A surface F atom (bonded to Al; 0.3 Å above the adsorbate-free surface's top heavy atom) beside intact adsorbed NH3 on amorphous Al2O3 bearing 7.2 fluorine atoms per square nanometer (coverage = 0.90/nm2) was studied in r2SCAN ΔSCF on r2SCAN+rVV10 geometries (remark: its lab check passed, but had no case like this; one small patch, and a learned potential made the glass; the surface is metastable, as it has a lower form; a bond of the surface opens), where its core-level F 1s binding energy (from the vacuum level of the adsorbate-free surface, calibrated to one measured line) equals 691.42 eV.
one Ni atom filling a single Al vacancy 4.9 Å beneath the Al/Sc-terminated (111) facet of Al3Sc was studied in RPBE on rescaled rev-vdW-DF2 geometries (remark: the same calculation in rev-vdW-DF2 missed its lab check on pure metals), where its substitution energy (Ni taken from ferromagnetic solid Ni, Al returned to solid Al) equals -0.03 eV.
Within r2SCAN+rVV10, monoclinic (P21/c) Hf0.5Zr0.5O2 with Sn on 37.5% of the cation sites (stress-free, one quasi-random Sn12Hf10Zr10O64 cell) (remark: not checked against measurements; the monoclinic phase is strongly distorted) is found to have a Hill bulk modulus of 168 GPa and a Hill shear modulus of 68 GPa.
the gas-phase ion-pair formation e⁻ + LaCl3(SMe2) → LaCl2(SMe2)⁺ + Cl⁻ + e⁻ was studied in B2GP-PLYP-D3(BJ)//ωB97X-D3(BJ) (remark: not checked against measurements), where its thermochemical threshold energy at 0 K equals 7.15 eV.
C_i near the SiO2/4H-SiC(11-20) interface (in SiO2 (amorphous), d = 0.9 Å from interface 1, bonded neighbours 1 C + 2 Si and 1 C + 2 Si in charge states +2 and -2, respectively) was studied in r2SCAN meta-GGA (remark: one site in one model; includes a wider rearrangement of the stack; the defect moves or rebonds away from this site; not converged with the cell's size; the same calculation in HSE06 missed its lab check), where its transition level above valence band of 4H-SiC (-1/-2) equals 2.48 eV.
subsurface interstitial O under the Ir(111) surface (the most weakly bound atom of an adsorbed layer of 10.3 O atoms/nm² (6 per cell), with the others left on the surface, most stable site up to 2.15 Å deep) was studied in rev-vdW-DF2, where its largest displacement of a host atom (in the cell, from all its O atoms together) equals 1.06 Å and its strain energy of the host lattice (in the cell, from all its O atoms together) equals 3.91 eV.
Mo(N(CH3)2)3 adsorbed on a (110)-oriented, silicon-terminated Mo5Si3 substrate was studied in rev-vdW-DF2 (remark: this method missed its lab check), where its formation energy (against Mo(s), CH4(g), NH3(g) and H2(g)) equals 4.53 eV.
H_i defect in amorphous In-Ga oxide, cation ratio In:Ga = 1:2 (S6 (180-atom structural model)) was studied in HSE06 + transition-state theory with r2SCAN prefactors (remark: a learned potential made the glass; the activation energy is too high, to judge by measurements), where its activation energy of the defect's diffusivity (charge +1, 100 to 400 °C) equals 1.16 eV and its log10 of the diffusivity's Arrhenius prefactor in cm²/s (charge +1, 100 to 400 °C) equals -1.7.
the aqueous conversion of [Co(OH)4(H2O)2]⁻ (octahedral, singlet) to [Co(OH)4]⁻ (tetrahedral, quintet) (water gained or lost referenced to the liquid) was studied in PBE0-D3(BJ)/SMD//B3LYP-D4 with no outer waters (remark: not checked against measurements), where its standard Gibbs energy change at 25 °C equals -90.4 kJ/mol.
A Si–vacancy defect pair (Si_N–V_N) in β-silicon nitride [P6_3/m] (on N bonded to 3 Si at 1.74 Å on average and N bonded to 3 Si at 1.74 Å on average, magnetization 1 μB per cell at charge -1 and 0 μB per cell at charge -2) was studied in HSE06 hybrid DFT (remark: one charge is never the lowest (negative U); such energies were too low in their lab check), where its vertical emission energy if radiative (electron capture at charge -1) equals 1.43 eV, its vertical photoionization energy (electron release from charge -2) equals 2.95 eV, its vertical emission energy if radiative (hole capture at charge -2) equals 2.82 eV and its vertical photoionization energy (hole release from charge -1) equals 4.33 eV.
SiH2Cl2 adsorbed on bare Co(0001) (coverage 1.19 per nm², reacted: split into SiCl2 (on Co) and 2 × H (on Co), 2 Si-H bonds opened) was studied in rev-vdW-DF2 (remark: the same calculation in r2SCAN+rVV10 missed its lab check), where its reactive adsorption energy from the gas (negative if exothermic) equals -2.35 eV.
NaCl-type Al0.75Sc0.25N with Lu substituting 4.17% of the cations (0 GPa, Al34Sc12Lu2N48 quasirandom supercell, single configuration) was studied in r2SCAN+rVV10, where its effective coordination number of Al equals 5.8, its mean bond length of Al equals 2.067 Å, its effective coordination number of Sc equals 5.9, its mean bond length of Sc equals 2.161 Å, its effective coordination number of Lu equals 5.9 and its mean bond length of Lu equals 2.194 Å.
Within LDA + Landauer transport, Co at a (10-13)[1-210] STGB in hcp Ru (substitutional (Ru replaced), solute loading 2.25 atoms per nm²) (remark: the same calculation in r2SCAN missed its lab check on pure metals' clean boundaries; the functionals differ widely on the added resistance; what a magnetic solute adds depends strongly on the functional; the functionals differ on the solute's moment; may not be converged; its magnetic state is unsure) is found to have a specific resistance of one spin channel alone (spin up) of 0.662 fΩ m² and a specific resistance of one spin channel alone (spin down) of 0.662 fΩ m².
Within RPBE//rev-vdW-DF2, MoOCl4* → MoCl4* + O* on Mo(321) precovered with 10.8 O/nm² (lateral cell area: 1.11 nm²) (remark: the layer rearranges into a higher form than its reference, and a lower one may exist; it may split as it lands; the barrier may be far too high, as the top wasn't joined to the reactant; no saddle, as the path falls straight to the products) is found to have an energy of the proposed path's top above the adsorbed reactant of 0.54 eV.
The reaction [C4H11O3P]* + Mo(PhEt)2 → [C4H11O3P]Mo(PhEt)* + PhEt (Mo(PhEt)2 = bis(ethylbenzene)molybdenum) at a full inhibitor layer of butylphosphonic acid (bound by BuPO3H2 → PC4H10O3* + ½ H2; 5.4 per nm²) on bare W(110) slab (in-plane cell area 1.48 nm², pressure of the gas 10 Pa) was studied in transition-state theory on optB88-vdW//r2SCAN+rVV10 (remark: not checked against measurements; from a constrained structure, not a true saddle; with estimated vibrations), where its Arrhenius activation energy of the reaction from the adsorbed state (250 °C) equals 6.64 eV, its log10 of the rate constant of the reaction from the adsorbed state in s⁻¹ (250 °C) equals -52.3 and its log10 of the reaction probability per collision (250 °C) equals -63.2.
antipolar orthorhombic (Pbca) ZrO2 with Ta on 12.5% of the cation sites and N on 6.25% of the anion sites (stress-free, one quasi-random Zr28Ta4O60N4 cell) was studied in r2SCAN+rVV10 (remark: not checked against measurements), where its energy relative to the polar Pca21 phase equals -7.3 meV per formula unit.